Computed values

Calculations on a Sb_Se center (6-fold site) in Rb2BaSn2Se4 [No. 12] (1/12 substitution) with HSE06 yield a calculated widest gap in the density of states around EF of 0.787 eV and a calculated energy separation between the highest filled and lowest empty states of 0.000 eV.